First-principles data

Crystal	Space group	Case	Method	Theoretical band gap E$_g$ [eV]
ordered Mg$_{0.5}$Zn$_{0.5}$S	Cc, monoclinic	-	HSEsol	3.69
GdCoPbSi$_2$	C2, monoclinic	-	HISS	0.00
ScMnCl$_5$	C2/c, monoclinic	90° spiral magnetic order	HSEsol	4.45
KCaNb$_2$O$_6$	Cmmm, orthorhombic	-	optB86b-vdW	0.00
D0a NbNi$_3$	-	under uniaxial strain of -3% in the [100] direction, other dimensions fixed	SG4	0.00
ordered Ga$_{0.25}$In$_{0.75}$N	C2/m, monoclinic	-	DFT-r2SCAN	0.61
silicon(IV) fluoride	C2/c, monoclinic	-	HSE06+D3	10.26
GaAl3P4	Amm2	-	RS-DDH	2.24
Ca$_3$ScNSb$_2$	Immm, orthorhombic	ε_[010] = +0.5%, uniaxial	DFT-HSE06	0.42
C$_5$H$_{16}$N$_2$O$_{10}$P$_2$	P$\bar{1}$, triclinic	pressurized to 1 GPa	DD-PBE0	7.49
BiAs2Te3	P-3m1	-	vdW-DF-cx	0.00
Fe$_2$Pt$_6$CuAg	Cm, monoclinic	-	DFT (LDA)	0.00